r²SCAN predicts that LiMgCuGa (space group F4̄3m, cubic) has a ρ_calc of 4.77 g/cm^3, an energy relative to competing phases of 27 meV/atom, a cohesive energy of 2.75 eV atom⁻¹ and a N(EF) of 0.22 per eV per atom. r²SCAN predicts that Sc₂Zr₃Sb₃ (space group P6₃/mcm, hexagonal) (remark: the magnetic order is undecided) has a magnetic moment per atom of 0.0 μ_B/atom. r²SCAN gives Ti₂Zn₃Al₃ (space group Pmmm, orthorhombic) a shear modulus of elasticity of 86 GPa and an E of 208 GPa. r²SCAN gives Li₄IrN₂ (space group P6₃/mmc, hexagonal) a shear modulus of elasticity of 36 GPa and an E of 90 GPa. Boltzmann equation in r2SCAN+rVV10 gives rock salt magnesium selenide a wave-like tunneling fraction of the lattice thermal conductivity at room temperature from the Boltzmann transport equation with r2SCAN of 0.96 %, a κL,max/κL,min at room temperature (r2SCAN, BTE) of 1.00, a smallest eigenvalue of the κL tensor at room temperature (r2SCAN-BTE) of 12.15 W/mK, a mean fractional phonon linewidth at room temperature from r²SCAN Boltzmann transport calculations of 2.87 % and an average lattice thermal conductivity at room temperature (r2SCAN+rVV10) of 12.2 W/mK. r2SCAN+rVV10 predicts that W₃Si₄O₈S₆ (space group P1̄, triclinic) has a K0 of 67 GPa. HSE06 gives CuSc₂AsS₂ (space group R3m, rhombohedral) a calculated smallest direct gap of 1.78 eV. r²SCAN predicts that Zr₆NbN₈ (space group P6₃/mmc, hexagonal) has a volume of 12 Å3/atom. Boltzmann transport with scattering in proportion to the density of states (r2SCAN's bands fitted to HSE06's, with spin-orbit coupling) predicts that MgCuAs (space group I4̄c2, tetragonal) (temperature: 600, bands: hse06, doping: 21) has a thermopower at 600 K for electron doping of 10²¹ cm⁻³ in the DOS scattering model of -20 uV/K and a p-type Seebeck coefficient S (p = 10²¹ cm⁻³, T = 600 K, τ⁻¹ ∝ DOS) of 72 uV/K. r²SCAN predicts that Hf4C3Br2 (space group P-3m1) has a volume of 17 Å3/atom. r²SCAN gives LiY₆Al₃S₁₄ (space group P3, trigonal) a volume of 21 Å3/atom. HSE06+D3 gives SrSnP2 (space group I-42d) a calculated smallest direct gap of 1.74 eV, a ρ_calc of 4.30 g/cm^3 and an energy relative to competing phases of 127 meV/atom. r²SCAN gives Gd₂YH₃O₃ (space group Imm2, orthorhombic) a volume of 13 Å3/atom. r2SCAN+rVV10 predicts that GeSiSe₂ (space group P2₁/m, monoclinic) has a magnetic moment per atom of 0.0 μ_B/atom. r²SCAN predicts that LaNbO₄ (lanthanum niobate) (space group P2/c, monoclinic) has a mean linear thermal expansion coefficient at room temperature within the full quasi-harmonic approximation (r2SCAN) of 8.2 ×10⁻⁶ K⁻¹, a proportion of the positive part of the thermal expansion coefficient α at room temperature cancelled by phonons with Grüneisen parameter γ < 0, from the r2SCAN functional of 0.00 %, a minimum principal CTE α_min at room temperature (r2SCAN) of -1.8 ×10⁻⁶ K⁻¹, a largest principal thermal expansion coefficient at room temperature calculated with r2SCAN of 15.2 ×10⁻⁶ K⁻¹ and a lowest axial thermal expansivity at room temperature from DFT with the r2SCAN functional of -1.8 ×10⁻⁶ K⁻¹. Measurements on LaNbO4 (fergusonite, C2/c) find a linear thermal expansion coefficient of 15.3 10⁻⁶/K (298 to 773 K, undoped, on cooling in moist Ar, dilatometry). r2SCAN+rVV10 gives Mg₄Te₃S (space group Pmm2, orthorhombic) an E_form of -1.2 eV atom⁻¹. r2SCAN+U+rVV10 gives IrV₃O₉ (space group C2/c, monoclinic) an E_form of -2.0 eV atom⁻¹. r²SCAN gives NaSrCaAu₂ (space group P4₂/mnm, tetragonal) a ρ_calc of 6.52 g/cm^3, an energy relative to competing phases of 28 meV/atom, a cohesive energy of 2.99 eV atom⁻¹ and a N(EF) of 0.46 per eV per atom. HSE06 gives ZnGeF₆ (zinc hexafluorogermanate) (space group Fm3̄m, cubic) a HSE06 conduction-band complexity factor of 1, an effective mass m* of electrons along the axis of smallest mass from the HSE06 hybrid functional of 0.45 m0, a largest principal electron effective mass (HSE06) of 0.45 m0, an assured electron Fermi-surface complexity factor Nv*K* at the HSE06 level of 1 and an assured electron DOS mass mde calculated with the HSE06 hybrid functional of 0.45 m0. r²SCAN predicts that Al6Sb4O15 (space group P3) has a ρ_calc of 4.39 g/cm^3, an energy relative to competing phases of 20 meV/atom and a cohesive energy of 5.52 eV atom⁻¹. r2SCAN+rVV10 predicts that TeSeO₄ (space group Pmc2₁, orthorhombic) has a ρ_calc of 5.25 g/cm^3 and a cohesive energy of 3.69 eV atom⁻¹. In the lab, TeSeO4 (Cc) shows a density of 4.927 g/cm³ (X-ray diffraction). r2SCAN+U predicts that CrIr₂O₆ (space group P4₂/mnm, tetragonal) has a largest local moment of 2.26 Bohr magnetons, a magnetic polarization J of 0.00 T, a magnitude of the spin polarisation P at the Fermi energy of 0.00 % and an E(lowest non-FM order) − E(FM) of -42 meV per magnetic atom. r²SCAN gives Pa₂Fe₃Co (space group Pmna, orthorhombic) an avg. imaginary dielectric constant from band-to-band transitions (800–2500 nm) of 53.9, a spectrally averaged (700–1350 nm) volume-normalised absorption of a small nanosphere in water of 3.1 μm² per μm³ and a spectrally averaged (400–700 nm) volume-normalised absorption of a small nanosphere in water of 8.3 μm² per μm³. r²SCAN predicts that Ni₆ZrO₈ (space group Fm3̄m, cubic) (temperature: 300) has a c-axis κ_lat at room temperature from first-principles Boltzmann transport (r²SCAN) of 34.97 W/mK and an increase in κL from natural abundance to isotopically pure at room temperature in r2SCAN of 8.7 %.